Calculated properties

[HISS+SOC] CsNa₂H₂F [Immm, orthorhombic], (010) surface, 11.5 Å film: electron affinity = 0.6 eV
[SevenNet-0 (machine-learned potential)] Ni3Sn-type La₃Al [P6₃/mmc, hexagonal], (0001) surface, 10.7 Å film: surface energy = 0.5 J/m²